Formula  Space group  Method  Remark  Enthalpy of mixing ΔH_mix from the Amm2 end members SnGeSeTe and SnGeSeS [meV/atom]
orthorhombic Ge3S2Se3Sn3Te  Amm2  RPBE  doubtful: it includes the strain energy of another functional's geometry  6.659